Simulation summary

r²SCAN predicts that WPd$_4$Cu in Pmmm has a C$_{abs}$/V of a small sphere in water (400–700 nm) of 10 μm²/μm³ and a C$_{abs}$/V of a small sphere in water (700–1350 nm) of 3.2 μm²/μm³.